Relaxed structures from a DFT study of a vacancy of O next to interstitial H in Cu2O (Pn-3m)

They can include metastable forms and reference structures, such as a clean host or a free molecule. Learned potentials proposed many of the starting structures, and made any amorphous part.

A periodic cell (Cu80HO39, charge -1), relaxed in HSE06:
120
Lattice="-8.5633 4.2816 8.5633 8.5633 -8.5633 4.2816 8.5633 4.2816 8.5633" pbc="T T T"
Cu 1.069 -0.995 1.083
O 2.135 -2.084 2.149
Cu 1.069 1.292 2.997
Cu 3.221 -1.003 3.196
O 0.089 0.077 4.205
O 4.299 -4.237 4.268
O 4.343 0.002 4.273
Cu 5.342 -5.332 5.345
Cu 3.214 -3.175 5.343
Cu 5.381 -1.089 5.343
Cu 1.093 -1.017 5.31
Cu -1.04 1.062 5.296
Cu 3.215 1.071 5.278
Cu 7.482 -7.488 5.353
Cu 7.542 -3.264 5.362
O 6.359 2.165 6.332
O 6.387 -6.422 6.422
O 6.442 -2.182 6.406
O 2.134 -2.103 6.409
O -2.161 2.083 6.38
O 2.129 2.112 6.364
Cu -1.075 3.153 7.438
Cu 3.196 3.187 7.445
Cu 7.432 3.207 7.431
Cu 7.482 -5.357 7.49
Cu 9.632 -3.286 7.48
Cu 1.087 -3.155 7.521
Cu 5.352 -3.214 7.502
Cu -1.095 -1.097 7.522
Cu 3.225 -1.053 7.487
Cu 7.483 -1.09 7.486
Cu -3.242 1.044 7.476
Cu 1.063 1.051 7.46
Cu 5.343 1.081 7.45
Cu -5.412 3.228 7.525
O 0.045 4.2 8.481
O 4.263 4.256 8.535
O 8.498 4.252 8.528
O 4.263 -4.255 8.591
O 8.497 -4.251 8.597
O -0.01 0.001 8.563
O 4.314 0.001 8.563
O 8.531 0.001 8.563
Cu 9.635 -5.38 9.549
Cu 5.33 -5.363 9.635
Cu 11.715 -3.226 9.601
Cu 9.616 -1.055 9.638
Cu -1.095 1.098 9.604
Cu 3.224 1.054 9.639
Cu 7.484 1.091 9.64
Cu 1.087 3.156 9.605
Cu 5.352 3.215 9.624
Cu -3.314 3.289 9.625
Cu 3.196 -3.186 9.68
Cu 7.431 -3.206 9.695
Cu 5.343 -1.079 9.676
Cu 1.063 -1.049 9.666
O -2.175 2.205 10.636
O 10.712 -2.11 10.701
O 2.133 2.103 10.718
O 6.443 2.183 10.72
O 6.359 -2.163 10.794
O 2.13 -2.11 10.761
Cu 9.656 -3.229 11.734
Cu -3.208 1.121 11.74
Cu -1.089 3.242 11.738
Cu -3.146 5.4 11.718
Cu 13.893 -3.199 11.772
Cu -1.04 -1.061 11.83
Cu 3.216 -1.069 11.847
Cu 7.46 -1.073 11.83
Cu 11.782 -1.033 11.771
Cu 1.093 1.017 11.817
Cu 5.382 1.09 11.783
Cu 9.634 1.113 11.781
Cu 3.214 3.176 11.784
Cu 7.543 3.265 11.764
Cu 1.093 5.339 11.776
Cu 5.342 5.332 11.78
Cu 1.072 -3.182 11.858
Cu 5.234 -3.201 11.866
O 8.576 0.02 12.846
O 0.012 4.262 12.844
O 4.09 -4.208 12.924
O 0.088 -0.077 12.922
O 4.343 -0.001 12.853
O 4.298 4.237 12.857
Cu 7.645 -3.246 13.879
Cu 11.78 -3.223 13.903
Cu 9.656 -1.058 13.913
Cu 3.221 1.003 13.93
Cu 1.07 3.169 13.908
Cu 5.356 3.162 13.949
Cu 3.219 5.316 13.919
Cu -1.104 5.356 13.86
Cu 5.419 -1.116 13.97
Cu 7.474 1.041 13.95
Cu 2.991 -2.991 14.13
Cu 1.069 -1.292 14.129
H 4.184 -2.138 14.985
O 6.698 -2.141 14.985
O 10.732 -2.141 14.986
O 2.135 2.084 14.977
O 2.149 6.393 14.989
O 6.389 2.078 15.053
Cu 2.99 -1.289 15.842
Cu 11.78 -1.058 16.068
Cu 7.645 -1.035 16.092
Cu 5.249 0.994 16.064
Cu 3.186 3.177 16.056
Cu 1.053 5.337 16.051
O 4.09 -0.072 17.048
O 4.234 4.282 17.126
O 8.608 0.082 17.208
Cu 5.234 -1.079 18.105
Cu 9.656 -1.051 18.237
Cu 5.322 3.239 18.213
Cu 3.186 5.387 18.196
Cu 7.488 1.129 18.251
O 6.403 2.199 19.309

A periodic cell (Cu80HO39, charge -1), relaxed in DD-r2SCAN (12.1% exact exchange):
120
Lattice="-8.4975 4.2487 8.4975 8.4975 -8.4975 4.2487 8.4975 4.2487 8.4975" pbc="T T T"
Cu 1.059 -0.985 1.076
O 2.125 -2.057 2.137
Cu 1.068 1.292 2.966
Cu 3.214 -0.988 3.171
O 4.282 -4.191 4.232
O 4.334 0.013 4.233
O 0.121 0.083 4.162
Cu -1.015 1.048 5.244
Cu 3.202 1.064 5.231
Cu 7.423 -7.435 5.311
Cu 5.31 -5.285 5.303
Cu 7.506 -3.247 5.323
Cu 3.201 -3.148 5.305
Cu 5.356 -1.08 5.297
Cu 1.106 -1.007 5.268
O -2.143 2.048 6.319
O 2.11 2.091 6.302
O 6.304 2.151 6.263
O 6.339 -6.374 6.372
O 6.402 -2.175 6.351
O 2.123 -2.09 6.368
Cu 7.422 -5.312 7.434
Cu 9.556 -3.266 7.42
Cu 5.316 -3.189 7.447
Cu 7.429 -1.086 7.426
Cu 3.21 -1.048 7.434
Cu -3.217 1.022 7.411
Cu 1.057 1.038 7.395
Cu 5.308 1.073 7.383
Cu -1.067 3.116 7.366
Cu 3.17 3.158 7.376
Cu 7.366 3.18 7.362
Cu 1.081 -3.129 7.476
Cu -1.084 -1.099 7.476
Cu -5.38 3.205 7.474
O 0.045 4.161 8.397
O 4.232 -4.216 8.535
O 8.421 -4.209 8.534
O -0.005 0 8.497
O 4.297 0 8.497
O 8.463 -0.001 8.497
O 4.232 4.215 8.459
O 8.423 4.209 8.459
Cu 9.557 -5.34 9.463
Cu 11.615 -3.205 9.519
Cu -1.085 1.098 9.517
Cu 1.08 3.128 9.518
Cu 5.316 3.188 9.547
Cu 5.29 -5.329 9.56
Cu 3.17 -3.159 9.618
Cu 7.365 -3.181 9.631
Cu 5.308 -1.073 9.611
Cu 1.057 -1.038 9.599
Cu 9.546 -1.041 9.568
Cu 3.21 1.047 9.56
Cu 7.429 1.086 9.568
Cu -3.305 3.278 9.552
O -2.155 2.204 10.536
O 10.64 -2.085 10.621
O 2.122 2.089 10.627
O 6.402 2.175 10.643
O 6.304 -2.151 10.732
O 2.111 -2.091 10.692
Cu 9.586 -3.203 11.637
Cu -3.171 1.127 11.641
Cu -1.073 3.227 11.635
Cu -3.081 5.352 11.633
Cu 13.787 -3.169 11.682
Cu 7.407 -1.067 11.75
Cu 11.705 -1.015 11.681
Cu 1.106 1.006 11.727
Cu 5.357 1.08 11.696
Cu 9.57 1.111 11.696
Cu 3.2 3.147 11.688
Cu 7.507 3.246 11.671
Cu 1.101 5.296 11.685
Cu 5.309 5.284 11.691
Cu 1.061 -3.158 11.779
Cu 5.174 -3.172 11.791
Cu 3.204 -1.064 11.763
Cu -1.015 -1.049 11.751
O 0.025 4.227 12.741
O 4.024 -4.159 12.843
O 0.121 -0.084 12.833
O 4.336 -0.012 12.761
O 8.523 0.021 12.751
O 4.282 4.19 12.761
Cu -1.091 5.315 13.742
Cu 7.598 -3.225 13.764
Cu 11.7 -3.203 13.791
Cu 9.599 -1.049 13.807
Cu 3.214 0.988 13.823
Cu 1.072 3.137 13.795
Cu 3.207 5.263 13.81
Cu 5.418 -1.103 13.859
Cu 7.425 1.021 13.856
Cu 5.326 3.122 13.85
Cu 2.934 -2.962 14.029
Cu 1.067 -1.294 14.029
H 4.147 -2.122 14.87
O 6.663 -2.125 14.87
O 10.666 -2.125 14.87
O 2.125 2.056 14.857
O 2.143 6.333 14.871
O 6.343 2.045 14.955
Cu 2.932 -1.286 15.713
Cu 11.7 -1.047 15.95
Cu 5.193 0.97 15.94
Cu 3.16 3.145 15.932
Cu 1.048 5.289 15.924
Cu 7.599 -1.024 15.976
O 4.025 -0.09 16.898
O 4.195 4.248 16.994
O 8.542 0.087 17.095
Cu 5.173 -1.078 17.949
Cu 9.586 -1.047 18.104
Cu 7.43 1.133 18.125
Cu 5.28 3.226 18.08
Cu 3.16 5.352 18.056
O 6.354 2.2 19.173

A periodic cell (Cu80HO39, charge -1), relaxed in r2SCAN:
120
Lattice="-8.4939 4.2469 8.4939 8.4939 -8.4939 4.2469 8.4939 4.2469 8.4939" pbc="T T T"
Cu 1.064 -0.971 1.09
O 2.13 -2.051 2.145
Cu 1.053 1.299 2.961
Cu 3.224 -0.988 3.178
O 4.287 -4.174 4.229
O 4.342 0.022 4.235
O 0.144 0.076 4.161
Cu -1.004 1.036 5.236
Cu 3.202 1.067 5.232
Cu 7.416 -7.431 5.315
Cu 5.304 -5.277 5.298
Cu 7.514 -3.244 5.317
Cu 3.201 -3.147 5.313
Cu 5.359 -1.077 5.299
Cu 1.115 -1.015 5.277
O 6.403 -2.18 6.346
O -2.142 2.031 6.305
O 2.099 2.095 6.289
O 6.299 2.153 6.253
O 6.325 -6.372 6.369
O 2.119 -2.103 6.384
Cu -1.071 3.108 7.348
Cu 7.414 -5.311 7.424
Cu 9.558 -3.278 7.403
Cu 5.314 -3.185 7.449
Cu 3.21 -1.054 7.441
Cu 7.425 -1.087 7.423
Cu -3.215 1.009 7.401
Cu 1.054 1.038 7.386
Cu 5.308 1.073 7.377
Cu 3.163 3.16 7.36
Cu 7.356 3.177 7.362
Cu 1.073 -3.138 7.494
Cu -1.085 -1.104 7.483
Cu -5.377 3.208 7.479
O 0.032 4.167 8.373
O 4.23 4.209 8.445
O 4.23 -4.21 8.541
O 8.408 -4.199 8.521
O -0.002 0 8.493
O 4.3 0 8.494
O 8.46 -0.001 8.493
O 8.411 4.198 8.465
Cu 9.552 -5.341 9.429
Cu 11.611 -3.208 9.508
Cu -1.085 1.104 9.503
Cu 3.209 1.054 9.546
Cu 1.073 3.137 9.494
Cu 5.314 3.185 9.537
Cu -3.313 3.286 9.548
Cu 5.287 -5.333 9.555
Cu 3.163 -3.16 9.626
Cu 7.354 -3.177 9.625
Cu 5.309 -1.073 9.61
Cu 1.054 -1.038 9.601
Cu 9.548 -1.034 9.565
Cu 7.425 1.087 9.564
O -2.151 2.214 10.519
O 10.647 -2.079 10.613
O 2.117 2.102 10.603
O 6.404 2.18 10.64
O 6.299 -2.153 10.735
O 2.1 -2.094 10.697
Cu 9.58 -3.191 11.623
Cu -3.163 1.139 11.631
Cu -1.071 3.237 11.621
Cu -3.064 5.343 11.635
Cu 13.781 -3.161 11.678
Cu 7.405 -1.069 11.749
Cu 11.706 -1.005 11.676
Cu 1.115 1.014 11.711
Cu 5.359 1.078 11.686
Cu 9.573 1.114 11.7
Cu 3.2 3.146 11.674
Cu 7.515 3.243 11.67
Cu 1.109 5.294 11.679
Cu 5.303 5.276 11.687
Cu 1.059 -3.153 11.804
Cu 5.16 -3.167 11.79
Cu 3.204 -1.066 11.754
Cu -1.004 -1.037 11.752
O 8.525 0.018 12.748
O 0.03 4.227 12.733
O 0.143 -0.077 12.827
O 4.343 -0.021 12.752
O 4.286 4.173 12.757
O 4.007 -4.141 12.851
Cu -1.089 5.315 13.733
Cu 7.593 -3.218 13.753
Cu 11.7 -3.203 13.779
Cu 5.431 -1.097 13.846
Cu 9.604 -1.05 13.802
Cu 3.225 0.988 13.809
Cu 1.078 3.132 13.781
Cu 5.331 3.108 13.849
Cu 3.212 5.251 13.805
Cu 7.424 1.01 13.859
Cu 2.893 -2.962 14.023
Cu 1.053 -1.302 14.025
O 2.13 2.049 14.842
H 4.119 -2.12 14.863
O 6.65 -2.124 14.864
O 10.672 -2.125 14.864
O 2.154 6.325 14.868
O 6.344 2.032 14.96
Cu 2.891 -1.284 15.706
Cu 11.7 -1.045 15.948
Cu 5.181 0.961 15.932
Cu 3.159 3.138 15.924
Cu 1.054 5.28 15.916
Cu 7.594 -1.03 15.975
O 4.007 -0.106 16.876
O 4.187 4.247 16.987
O 8.526 0.079 17.108
Cu 5.159 -1.08 17.938
Cu 9.581 -1.056 18.105
Cu 7.423 1.138 18.132
Cu 5.279 3.238 18.079
Cu 3.159 5.355 18.051
O 6.353 2.216 19.175
